Computed values

At the B3LYP-D4/C-PCM with no outer waters level, the neutral complex [TiO(SO4)(H2O)4] in water (distorted octahedral, singlet, ligand bound by 1 sulfuryl O; ligand, in any protonation state: sulfate) shows a bond length from Ti to the ligand's sulfuryl O of 1.952 Å, a bond distance between titanium and the oxo oxygen of 1.632 Å, a distance from Ti to the nearest coordinated water oxygen of 2.084 Å and a longest Ti–water bond distance of 2.354 Å.
At the B3LYP-D4/C-PCM with no outer waters level, aqueous [Ti(CH3O3S)(OH)3(H2O)2] (distorted octahedral, singlet, ligand bound by 1 sulfuryl O; ligand, in any protonation state: methanesulfonate) shows a bond length from Ti to the ligand's sulfuryl O of 2.106 Å, a length of the shortest Ti–OH bond of 1.816 Å, a longest Ti–OH bond length of 1.837 Å, a distance from Ti to the nearest coordinated water oxygen of 2.211 Å and a longest Ti–water bond distance of 2.227 Å.